With SCAN+rVV10, we obtain for orthorhombic Tl₂O₂ClBr (Pmm2, No. 25) a hole mass (harmonic mean over directions) of 1.634 m_e.
With rev-vdW-DF2, we obtain for trigonal Ge₃Cl₂Br₄ (P-3m1, No. 164) ((0001) biaxial strain, ε = +3.6%) a hole mass (harmonic mean over directions) of 1.398 m_e, an energy relative to the unstrained cell of 9.713 meV/atom and a mean in-plane stress, positive in tension of 1.528 GPa.
With DFT-PBEsol, we obtain for tetragonal Cu₂SrO₂ (I4₁/amd, No. 141) (+3% biaxial strain in (100), no Poisson relaxation) a hole mass (harmonic mean over directions) of 0.745 m_e and an energy relative to the unstrained cell of 14.94 meV/atom.
With DFT-PBEsol, we obtain for monoclinic Al₄AsP₃S₈Se₈ (C2, No. 5) (remark: doubtful) a hole mass (harmonic mean over directions) of 0.784 m_e.